At the DFT (r2SCAN) level, orthorhombic FeMnZrP2 (F222, #22) shows a density of electronic states g(E) within roughly 0.4 eV on either side of the Fermi level of 0.544 states/eV per atom.

According to r2SCAN+D3(BJ), monoclinic WLuO4 (P2/c, #13) has a density of electronic states g(E) within roughly 0.4 eV on either side of the Fermi level of 0.386 states/eV per atom.

At the optB86b-vdW level, Zr6Ti4ZnAg (I4/mmm) shows a density of electronic states g(E) within roughly 0.4 eV on either side of the Fermi level of 1.213 states/eV per atom.

According to DFT (r2SCAN), orthorhombic SnFe2Si (Immm, #71) has a density of electronic states g(E) within roughly 0.4 eV on either side of the Fermi level of 0.660 states/eV per atom and a highest Γ-point phonon frequency of the simulation cell of 295.6 cm-1.